Calculated properties

At the r²SCAN level, K2MgCuH5 in Cmc21 shows an electron effective mass m$_e$* along the a direction of 0.61 mₑ, an electron effective mass along b of 1.2 mₑ and an effective electron mass in the c direction of 2.2 mₑ. At the r2SCAN+rVV10 level, Np$_2$AgTl$_3$S$_6$ in C2/m shows an effective electron mass at 6° to the a direction of 15 mₑ, an electron effective mass along b of 16 mₑ and an electron mass 6° off the ab-plane normal of 40 mₑ.